When TaMg<sub>2</sub>N<sub>3</sub> [#36] is calculated with r²SCAN, the isochoric specific heat at 298 K is 0.394 J/(g K).

We ran r²SCAN+rVV10 on UGdH<sub>2</sub>I<sub>4</sub> [#187] (at 600 K) and found that its frequency below which heat is carried in 100 nm grains (50%) is 49 cm-1 and its frequency below which heat is carried in 100 nm grains (90%) is 89 cm-1.

When Cr2P4O13 [P21/c] (at 600 K) is calculated with r²SCAN+U, the lattice thermal conductivity is 1.9 W/(m K), the isotopically pure lattice thermal conductivity is 1.9 W/(m K), the lattice thermal conductivity in 100 nm grains is 1.7 W/(m K), the lattice thermal diffusivity is 0.64 mm²/s, the isochoric heat capacity is 2.93 MJ/(m³ K) and the heat capacity weighted anharmonic linewidth percent of frequency is 3.9.

We ran HSE06 + spin-orbit coupling on mobile holes (h⁺) in PtCaSi [#198] and found that its Seebeck coefficient at 300 K (doping 1e+18 per cm³) is 7 μV/K, its Seebeck coefficient at 300 K (doping 1e+19 per cm³) is 7 μV/K, its Seebeck coefficient at 300 K (doping 1e+20 per cm³) is 7 μV/K and its Seebeck coefficient at 300 K (doping 1e+21 per cm³) is 8 μV/K.

When AgScSe<sub>2</sub>O<sub>8</sub> [#12] (at 300 K) is calculated with r²SCAN, the frequency below which heat is carried in 100 nm grains (50%) is 99 cm-1 and the frequency below which heat is carried in 100 nm grains (90%) is 377 cm-1.

When Zn4SeS3 [P-43m] (at 300 K) is calculated with r²SCAN, the cubic forces at classical thermal displacements percent of harmonic is 21, the four phonon percent of heat carrying phonons scattering is 15 and the tunnelling percent of conductivity is 1.

We ran r²SCAN+rVV10 and r²SCAN on C<sub>12</sub>H<sub>24</sub>Br<sub>2</sub>CaN<sub>6</sub>O<sub>7</sub> [#5] and found that its strongest infrared line is 2648 cm-1, its strongest infrared line's intensity is 3415 km/mol, its total infrared intensity is 25668 km/mol and its highest polar longitudinal frequency is 3683 cm-1.

When AlBaSiH [#156] is calculated with r²SCAN + spin-orbit coupling (remark: The undoped crystal's own electrons and holes change the coefficient by 10 μV/K or more up to 10¹⁹ per cm³ at 900 K, and the second set's often at heavier doping and lower temperature too. Those values hang on the gap, and on giving electrons and holes the same relaxation time. r2SCAN usually makes a gap too narrow. HSE06 gives these bands a gap of 1.18 eV), the undoped Seebeck coefficient (a, 600 K) is -360 μV/K, the undoped Seebeck coefficient (a, 900 K) is -272 μV/K, the undoped Seebeck coefficient (c, 600 K) is -193 μV/K and the undoped Seebeck coefficient (c, 900 K) is -207 μV/K.